gas-phase dissociation Hf(CH2SiMe3)Cl3⁻ → HfCl3 + CH2SiMe3⁻ / ωB97M-V//ωB97X-D3(BJ) (remark: not checked against measurements) / dissociation energy (T = 0 K) 3.56 eV
the gas-phase dissociation SnOCl⁺ (rearranged) → SnO + Cl⁺ / ωB97M-V//ωB97X-D3(BJ) (remark: not checked against measurements; unsure, as CCSD(T) disagrees) / dissociation energy (T = 0 K) 6.34 eV
gas-phase dissociation SnPhCl3⁻ → SnCl3 + Ph⁻ / ωB97M-V//ωB97X-D3(BJ) (remark: not checked against measurements) / dissociation energy (T = 0 K) 4.04 eV
gas-phase dissociation SnH(OMe)3⁺ → SnH(OMe)2 + OCH3⁺ (rearranged) / ωB97M-V//ωB97X-D3(BJ) (remark: not checked against measurements) / dissociation energy (T = 0 K) 1.22 eV
the gas-phase dissociation Ta(NtBu)(NEt2)⁺ (rearranged) → Ta(NEt2) + NtBu⁺ (rearranged) / ωB97M-V//ωB97X-D3(BJ) (remark: not checked against measurements) / dissociation energy (T = 0 K) 6.00 eV
the gas-phase dissociation SnH2F⁺ → SnH2⁺ (as loosely held pieces) + F / ωB97M-V//ωB97X-D3(BJ) (remark: not checked against measurements) / dissociation energy (T = 0 K) 3.54 eV
dissociation of gaseous ScCl3(PH3)⁺ into ScCl2(PH3) and Cl⁺ / ωB97M-V//ωB97X-D3(BJ) (remark: not checked against measurements) / dissociation energy (T = 0 K) 8.11 eV
the gas-phase dissociation COI2⁺ → CI2⁺ + O / ωB97M-V//ωB97X-D3(BJ) (remark: not checked against measurements) / dissociation energy (T = 0 K) 6.01 eV